Computed values

| formula | system | theory | remark | (+4/+3) charge transition level above the Ge VBM [eV] | energy from the +4/+3 defect level up to the conduction band minimum of germanium [eV] | (+4/+3) charge transition level above the VBM of amorphous HfO<sub>2</sub> [eV] | energy from the +4/+3 transition level up to the amorphous HfO<sub>2</sub> CBM [eV] | (+3/+2) charge transition level above the Ge VBM [eV] | energy from the +3/+2 defect level up to the conduction band minimum of germanium [eV] |
|---|---|---|---|---|---|---|---|---|---|
| Ge vacancy defect near the (001) Ge/HfO<sub>2</sub> interface | Ge side of interface 1 (upper Ge(001) face adjoining HfO<sub>2</sub>), depth 3.2 Å, site with 4 Ge neighbors | HSE06 | one site in one model; one charge is only metastable; includes a wider rearrangement of the stack; an unsure charge correction; this method missed its lab check | -0.15 | 0.82 | 1.70 | 3.86 | -0.02 | 0.68 |